Calculated properties

| compound | symmetry | functional | result |
|---|---|---|---|
| Rb2BiHBr6 | Cm, no. 8 | r²SCAN shifted to the HSE06 gap + spin-orbit coupling | index of refraction at 589 nm along a principal axis tilted 61° from a 2.02; index of refraction along b at a wavelength of 589 nm 2.09; principal index of refraction at λ = 589 nm with vibration direction 17° from c 2.23 |
| C12H21NO4 | P1, no. 1 | r²SCAN+rVV10 shifted to the HSE06 gap | index of refraction at 589 nm along a principal axis tilted 24° from b 1.57; index of refraction at 589 nm along a principal axis tilted 25° from a 1.58; principal index of refraction at λ = 589 nm with vibration direction 31° from c 1.59 |
| Li4MnFeO6 | C2, no. 5 | r²SCAN+U shifted to the HSE06 gap | principal index of refraction at λ = 589 nm with vibration direction 36° from c 1.60; index of refraction along b at a wavelength of 589 nm 2.08; index of refraction at 589 nm along a principal axis tilted 18° from a 2.53 |
| K2PbZn2Se4 | C2/m | r²SCAN+rVV10 shifted to the HSE06 gap | principal index of refraction at λ = 589 nm with vibration direction 32° from c 2.66; index of refraction along b at a wavelength of 589 nm 2.70; index of refraction at 589 nm along a principal axis tilted 11° from a 2.75 |
| CeBr3Cl | C2/m, no. 12 | r²SCAN+rVV10 shifted to the HSE06 gap | refractive index along c* at a wavelength of 589 nm 2.82; real part of the refractive index for E ∥ a at 589 nm 3.03; index of refraction along b at a wavelength of 589 nm 3.42 |
| Ca2MgCr2O8·2H2O | P-1, no. 2 | r²SCAN+U shifted to the HSE06 gap | index of refraction at 589 nm along a principal axis tilted 8° from a 1.91; principal index of refraction at λ = 589 nm with vibration direction 51° from c 1.95; index of refraction at 589 nm along a principal axis tilted 36° from b 2.03 |
| fluorobenzoic acid (C7H5FO2) | P21/c, no. 14 | r²SCAN+rVV10 shifted to the HSE06 gap | real part of the refractive index for E ∥ a at 589 nm 1.57; index of refraction along b at a wavelength of 589 nm 1.86; real part of the refractive index for E ∥ c at 589 nm 1.92 |
| lanthanum oxyselenide (La2O2Se) | I4/mmm, no. 139 | r²SCAN shifted to the HSE06 gap | refractive index at 589 nm (E ⊥ c) 2.45; real part of the refractive index for E ∥ c at 589 nm 2.32 |